DFT results

According to r2SCAN, Hg2SnSiP4 [I-4] has a formation energy from the elements of -0.06 eV atom⁻¹.
According to r2SCAN, In3Ga2Al2As7 [No. 160] has a formation energy from the elements of -0.45 eV atom⁻¹.
According to OFR2, Hf3CN2 [No. 71] has a formation energy from the elements of -1.77 eV atom⁻¹.
At the r2SCAN level, ordered HgS0.2Se0.8 [No. 160] shows a formation energy from the elements of -0.24 eV atom⁻¹.
At the HSE06 level, Rb2CaMgSb2 [No. 115] (remark: doubtful: it includes the strain energy of another functional's geometry) shows a formation energy from the elements of -0.78 eV atom⁻¹.
At the HSE06 level, ordered Sr0.5Ca0.5PtGe3 [No. 38] shows a formation energy from the elements of -0.63 eV atom⁻¹.
According to r²SCAN+D4, Cd5HgSe6 [P3m1] (remark: doubtful: it includes the strain energy of another functional's geometry) has a formation energy from the elements of -0.65 eV atom⁻¹.
At the r2SCAN level, CCl4 [No. 121] (remark: doubtful: it includes the strain energy of another functional's geometry) shows a formation energy from the elements of -0.26 eV atom⁻¹.
At the LDA level, RhCu2 [No. 12] shows a formation energy from the elements of 0.10 eV atom⁻¹.
According to r2SCAN, Mg2LaAs2 [No. 164] has a formation energy from the elements of -1.13 eV atom⁻¹.
According to MS2, GaB2NAs2 [No. 156] (remark: doubtful: it includes the strain energy of another functional's geometry) has a formation energy from the elements of -0.24 eV atom⁻¹.
At the HSE06 level, LiCuSc2S4 [No. 121] shows a formation energy from the elements of -1.57 eV atom⁻¹.
According to PBEsol+SOC, AcRhH6 [No. 166] (remark: doubtful: it includes the strain energy of another functional's geometry) has a formation energy from the elements of -0.52 eV atom⁻¹.
According to r2SCAN, antiperovskite La3AlN [No. 221] has a formation energy from the elements of -0.89 eV atom⁻¹.
At the PET-OMat-S+D3(BJ) (machine-learned potential) level, Ga3AlN2P2 [Cm] shows a formation energy from the elements of -0.44 eV atom⁻¹.
According to MACE-MPA-0 (machine-learned potential), ordered In0.75Al0.25Sb0.75As0.25 [No. 8] has a formation energy from the elements of -0.16 eV atom⁻¹.